{"compound": "Si dangling bond backed by two C and one N near the nitrided SiO2/4H-SiC(11-20) interface", "system": "0.6 Å into the 4H-SiC from interface 2, total charge 0, reaction: Si-H + H′2 → Si-H′ + HH′", "method": "DFT-HSE06", "remark": "one path at one site in one model; this method missed its lab check", "forward activation energy [eV]": 2.10, "reverse barrier [eV]": 2.64, "total-energy change from initial to final state [eV]": -0.53}
{"compound": "Ar + I system (two neutral atoms in free space)", "system": "pair energy minus the sum of the isolated-atom energies, lowest state found", "method": "scalar-relativistic MP2", "remark": "not checked against measurements", "interaction energy at a separation of 0.4 Å [eV]": 3104.0, "interaction energy at a separation of 0.45 Å [eV]": 2264.2, "interaction energy at a separation of 0.5 Å [eV]": 1704.0, "interaction energy at a separation of 0.6 Å [eV]": 1004.8, "interaction energy at a separation of 0.7 Å [eV]": 605.5, "interaction energy at a separation of 0.8 Å [eV]": 387.7}
{"compound": "YAgSi", "space_group": "P-62m", "system": "r2SCAN-relaxed structure", "method": "HSE06 + Boltzmann transport with a constant relaxation time", "remark": "the same calculation in r2SCAN missed its lab check on Hall coefficients for a constant mean free path; so anisotropic that a polycrystal's value can lie far from the mean", "ordinary low-field Hall coefficient RH for B ∥ a at 295 K (negative for electrons) [×10⁻¹⁰ m³/C]": -70.6, "RH (ordinary, B → 0, B ∥ c, T = 295 K, negative if electron-like) [×10⁻¹⁰ m³/C]": 114, "ordinary Hall coefficient R0 in the weak-field limit at 295 K, averaged over directions (negative for electron-like carriers) [×10⁻¹⁰ m³/C]": -8.98}
{"compound": "gaseous SeH(OEt)", "system": "name: ethoxohydridoselenium", "method": "PBE0-D3(BJ)//ωB97X-D3(BJ)", "remark": "not checked against measurements", "vertical ionization energy [eV]": 9.02, "EA_adiab [eV]": 0.69, "anion VDE [eV]": 2.21}
{"compound": "ordered Hf0.5Zr0.5O2", "space_group": "Pc", "system": "defect pair of a silicon-for-hafnium substitution and a silicon-for-hafnium substitution, polar orthorhombic phase, Hf and Zr in alternate (001) planes, charge 0, atom: Si with 5 O at 1.70 to 1.87 Å, part of the defect", "method": "r2SCAN ΔSCF", "remark": "such values missed their lab check; the frozen core may make Si's shifts 10 to 20% too large", "Si 2p BE shift referenced to the silicon-on-hafnium defect with charge 0 [eV]": -0.22, "Si 2p initial-state CLS vs. Si_Hf (q = 0) [eV]": 0.02, "core-hole screening contribution to the Si 2p binding-energy shift with respect to substitutional Si_Hf with charge 0 [eV]": -0.24}
{"compound": "reaction LuH2⁺(g) → LuH(g) + H⁺(g)", "method": "ωB97M-V//ωB97X-D3(BJ)", "remark": "not checked against measurements", "fragmentation energy at 0 K [eV]": 9.27}
{"compound": "gaseous ClO3⁻", "system": "singlet, anion of: chlorine trioxide", "method": "ωB97X-D3(BJ)", "Cl Hirshfeld charge [e]": 0.36, "Hirshfeld net atomic charge on each oxygen [e]": -0.45}
{"compound": "gas-phase dissociative ionization e⁻ + ZrF4(PMe3) → ZrF3(PMe3)⁺ + F + 2 e⁻", "method": "ωB97M-V//ωB97X-D3(BJ)", "remark": "not checked against measurements", "thermochemical threshold Eth(0 K) [eV]": 12.19}
{"compound": "TiSi2", "space_group": "Fddd", "system": "O trapped at a vacancy of Si, O next to 1 Si and 2 Ti, including the vacancy's formation, O taken from O2 gas, removed Si referred to the pure element", "method": "DFT-r2SCAN", "remark": "not checked against measurements", "heat of solution without zero-point correction [eV]": -0.59, "E_sol (with ZPE) [eV]": -0.56}
{"compound": "3C-SiC", "space_group": "F-43m", "system": "As on Si's site", "method": "DFT-HSE06", "remark": "a further charge may be stable; this method missed its lab check", "maximum stable charge state, q_max [e]": 1, "minimum stable charge q_min [e]": 0.00}
{"compound": "amorphous InGaZnO4", "system": "Zn atom (bonded to 4 O; to 5 O without the defect; 2.92 Å from the defect) at interstitial H (charge +1; as a hydroxyl; nearest metals Zn at 2.4 Å, Zn at 2.5 Å, Zn at 2.6 Å, In at 2.7 Å and Zn at 2.9 Å)", "method": "LAK on r2SCAN geometries", "remark": "such values missed their lab check; a learned potential made the glass; includes a lasting rearrangement of the glass", "⁶⁷Zn quadrupolar coupling constant C_Q [MHz]": 22.3}
{"compound": "amorphous InGaZnO_x (In/Ga/Zn molar ratio 3/1/2)", "system": "O atom (bonded to 2 In and 1 Ga; to 2 In, 1 Ga and 1 Zn without the defect; 2.36 Å from the defect) at an O vacancy (charge 0; the missing O was bonded to 2 In and 1 Ga; nearest metals In at 1.7 Å, In at 1.9 Å, Ga at 2.3 Å, In at 3.3 Å and In at 3.7 Å)", "method": "DFT-r2SCAN", "remark": "not checked against measurements; a learned potential made the glass; it may ionize in a larger cell; with the core hole its sign may differ", "O 1s binding energy shift in the initial-state approximation, relative to the O mean in the pristine film [eV]": -0.27, "O 1s binding energy shift in the initial-state approximation, relative to the same atom without the defect [eV]": 0.18}
{"compound": "clean Mo(110) surface", "system": "reaction [C5H7O2]* + Mo(CO)6 → [C5H7O2]Mo(CO)5* + CO at a full inhibitor layer of acetylacetone (enol) (bound by Hacac → C5H7O2* + ½ H2; 3.3 per nm²), less one molecule per cell,, 1.54 nm² supercell", "method": "r2SCAN+rVV10", "remark": "not checked against measurements; other bonds change too", "energy of the adsorbed products relative to the separated reactants [eV]": -1.95, "energy of the separated products relative to the separated reactants [eV]": -1.96}
{"compound": "amorphous In2O3 (a-In2O3)", "system": "O atom (bonded to 4 In; 2.59 Å from the defect) at interstitial H (charge -1; as H on metal; nearest metals In at 1.8 Å, In at 2.0 Å, In at 2.5 Å, In at 3.3 Å and In at 3.7 Å)", "method": "DFT-r2SCAN", "remark": "such values missed their lab check; a learned potential made the glass; usually not the lowest form at this charge", "C_Q (e²qQ/h) of ¹⁷O [MHz]": -2.13, "electric-field-gradient (EFG) asymmetry η": 0.27}
{"compound": "brookite (TiO2)_8 containing 3 substitutional Sn at Ti positions", "system": "SG P1, 1 SQS cell, unstressed", "method": "r2SCAN+rVV10", "remark": "not checked against measurements; the brookite cell's phonons weren't tested", "average distance from Ti to its bonded neighbors [Å]": 1.954, "CN_eff(Ti)": 5.8, "average distance from Sn to its bonded neighbors [Å]": 2.045, "CN_eff(Sn)": 6}
{"compound": "clean Ru(0001) surface", "system": "bis(ethylcyclopentadienyl)ruthenium adsorbed on a full inhibitor layer of methoxytrimethylsilane (bound by SiMe3(OMe) → SiC4H11O* + ½ H2; 2.5 per nm²), less one molecule per cell,, 1.57 nm² supercell", "method": "optB88-vdW//r2SCAN+rVV10", "remark": "not checked against measurements", "molecular E_ads, negative for exothermic adsorption [eV]": -1.07}